r2SCAN+rVV10 with HSE06 band edges run on Pnma Sb2Se3(100) on Fm-3m Cs2PtCl6(110) finished: VBM of Sb2Se3 relative to Cs2PtCl6 = 2.20 eV, CBM of Sb2Se3 relative to Cs2PtCl6 = 0.382 eV
r2SCAN+rVV10 run on F-43m GaAs(110) on F-43m AlAs(110) finished: work of separation (WoS) = 1.83 J/m^2, shortest distance across the interface = 2.45 Å, interface dipole = 0.0765 eV
r2SCAN+rVV10 run on Fm-3m TiN(100) on Fm-3m LiF(100), fit 2 (remark: this method failed a lab check: work of separation) finished: work of separation (WoS) = 0.445 J/m^2
r2SCAN+rVV10 with HSE06 band edges run on KYS2 (10-14) (R-3m) on a KDyS2 (10-14) (R-3m) substrate (remark: 4f levels left out) finished: VBM of KYS2 relative to KDyS2 = -0.0654 eV, CBM of KYS2 relative to KDyS2 = 0.0248 eV
a dielectric-dependent hybrid + spin-orbit coupling run on NaSbO3/SrTiO3 heterojunction grown on CaTiO3(001) finished: VBM of NaSbO3 relative to SrTiO3 = -1.20 eV, calculated band gap of NaSbO3 = 3.93 eV, calculated band gap of SrTiO3 = 3.65 eV
r2SCAN+rVV10 with HSE06 band edges run on WB2 (10-12) (P6_3/mmc)/PbS (100) (Fm-3m) contact (remark: this method failed a lab check: a barrier's change between two metals on one substrate) finished: hole injection barrier = 0.584 eV
r2SCAN meta-GGA run on PbHg3CdZn4Sn3O16 [P1], no spin finished: ΔHf = -1.31 eV/atom
r2SCAN+rVV10 with HSE06 band edges run on NbP (103) (I4_1md)/InF3 (10-14) (R-3c) contact, lattice match 2 (remark: this method failed a lab check: a barrier's change between two metals on one substrate) finished: electron injection barrier = 0.899 eV, hole injection barrier = 5.54 eV
r2SCAN+rVV10 with HSE06 band edges run on Xe (111) (Fm-3m) on a BaF2 (111) (Fm-3m) substrate finished: VBM of Xe relative to BaF2 = 0.826 eV, CBM of Xe relative to BaF2 = -1.04 eV
r2SCAN+rVV10 run on CaI2 (0001) (P-3m1)/Sr2NI (0001) (R-3m), lattice match 2 finished: work of separation (WoS) = 0.123 J/m^2, shortest distance across the interface = 4.10 Å, interface dipole = -0.00590 eV
r2SCAN+rVV10 with HSE06 band edges run on In (101) (I4/mmm)/MgTe (10-10) (P6_3mc) contact (remark: this method failed a lab check: a barrier's change between two metals on one substrate) finished: electron injection barrier = 1.60 eV, hole injection barrier = 1.51 eV
r2SCAN+rVV10 run on Ta (110)/TiO2-ended SrTiO3 (001) finished: metal–substrate distance = 1.14 Å
r2SCAN meta-GGA run on intermetallic YGa2 [I4_1/amd] finished: energy liberated by reaction with solid Al = 0.00 eV per Al atom, first-step mass gain due to Al uptake = 0.0 %
r2SCAN meta-GGA run on CsScHf3Zr8N16 [P-3m1] finished: first-step mass gain due to Cu uptake = 45.7 %
r2SCAN+rVV10 run on Bi (01-12) (R-3m)/AlN (11-20) (P6_3mc), lattice match 2 finished: shortest distance across the interface = 2.85 Å, interface dipole = -0.210 eV
r2SCAN+rVV10 with HSE06 band edges run on ScB2 (11-20) (P6/mmm)/MgS (100) (Fm-3m) contact (remark: this method failed a lab check: a barrier's change between two metals on one substrate) finished: electron injection barrier = 1.78 eV, hole injection barrier = 2.06 eV
r2SCAN+rVV10 run on Li3Sb (110) (Fm-3m)/YPtSb (110) (F-43m) finished: work of separation (WoS) = 1.79 J/m^2, shortest distance across the interface = 2.68 Å, interface dipole = 0.137 eV
r2SCAN+rVV10 with HSE06 band edges run on B (11-20) (R-3m) on a BaTiO3 (110) (P4mm) substrate finished: VBM of B relative to BaTiO3 = 3.61 eV, CBM of B relative to BaTiO3 = 2.38 eV
r2SCAN+rVV10 run on Fe (110)/Hf-ended SrHfO3 (101) (remark: this method failed a lab check: a work of adhesion's change between two substrates) finished: interfacial cleavage energy = 1.88 J/m^2, work of adhesion Wad (at most 2γ_metal) = 1.88 J/m^2, wetting angle = 110 deg
r2SCAN meta-GGA run on platinum tin oxide PtSn3O8 [P2/m] finished: net magnetic moment μ = 0.00 μB/atom
a dielectric-dependent hybrid + spin-orbit coupling run on NaSbO3/BiSc0.75Ga0.25O3 heterojunction grown on SrTiO3(001) finished: VBM of NaSbO3 relative to BiSc0.75Ga0.25O3 = -1.67 eV, calculated band gap of NaSbO3 = 3.31 eV, calculated band gap of BiSc0.75Ga0.25O3 = 3.51 eV
r2SCAN+rVV10 with HSE06 band edges run on V (110)/La2SiO5 (100) finished: electron injection barrier = 1.64 eV
HSE06 + spin-orbit coupling run on In0.125Ga0.875As0.1875Sb0.8125/Al0.5Ga0.5As0.25Sb0.75 heterojunction grown on Al0.5Ga0.5As0.25Sb0.75(001) finished: CBM of Al0.5Ga0.5As0.25Sb0.75 relative to In0.125Ga0.875As0.1875Sb0.8125 = 0.506 eV, VBM of In0.125Ga0.875As0.1875Sb0.8125 relative to Al0.5Ga0.5As0.25Sb0.75 = 0.300 eV, calculated band gap of In0.125Ga0.875As0.1875Sb0.8125 = 0.451 eV, calculated band gap of Al0.5Ga0.5As0.25Sb0.75 = 1.26 eV
HSE06 + spin-orbit coupling run on Ga0.375Al0.625N/AlN heterojunction grown on AlN(10−10) (remark: this method failed a lab check: barrier for holes) finished: VBM of Ga0.375Al0.625N relative to AlN = 0.378 eV
r2SCAN meta-GGA run on zirconium cobalt silicide ZrCoSi [Pnma] finished: energy released on reaction with solid magnesium = 0.00 eV per Mg atom, first-step mass gain due to Mg uptake = 0.0 %
r2SCAN+rVV10 with HSE06 band edges run on AlN (10-10) (P6_3mc) on a ZrO2 (100) (Pca2_1) substrate finished: VBM of AlN relative to ZrO2 = 1.64 eV, CBM of AlN relative to ZrO2 = 1.78 eV
r2SCAN+rVV10 run on MgCu2 (111) (Fd-3m)/NaBr (100) (Fm-3m) finished: shortest distance across the interface = 2.67 Å, interface dipole = 1.32 eV
r2SCAN meta-GGA run on Ta2Si [P-62m] finished: cell volume per atom = 16.2 Å^3/atom
r2SCAN+rVV10 run on Pm-3m BaNbO3(100) on P21/c HfO2(111) finished: shortest distance across the interface = 2.07 Å, interface dipole = -1.01 eV
HSE06 hybrid DFT run on mercury cadmium gallium oxide Hg7CdGa16O32 [P-43m], carriers: electrons finished: smallest principal electron effective mass (HSE06) = 0.22 m₀, HSE06 conduction-band effective mass in the heavy-mass direction = 0.22 m₀, assured conduction-band density of states effective mass at the HSE06 level = 0.22 m₀, n-type Fermi surface complexity factor Nv*K* from HSE06 = 1, assured Fermi surface complexity factor for electrons from HSE06 = 1, HSE06 minimum same-k energy spacing from the lowest conduction band to the next near the conduction band minimum (up to 5 eV) = 3.05 eV
r2SCAN meta-GGA run on Ir/BeTe (110) contact finished: interfacial energy = 1.33 J/m^2
r2SCAN+rVV10 run on Sr3Ti2O7 (001) (I4/mmm)/HgI2 (001) (P4_2/nmc) finished: work of separation (WoS) = 0.353 J/m^2, shortest distance across the interface = 2.45 Å, interface dipole = -1.17 eV